First-principles data

Q: What does AM05 give for Na2BrCl (space group Cmmm) (remark: doubtful: the cell and its end members may not have kept one structure)?
A: The enthalpy of mixing ΔH_mix from the P42/mnm end members NaBr and NaCl is 1.331 meV per atom.

Task: estimate the r2SCAN result for Na4BrCl3 (space group Amm2) (remark: doubtful: the cell and its end members may not have kept one structure).
Answer: enthalpy of mixing ΔH_mix from the P42/mnm end members NaBr and NaCl 2.056 meV per atom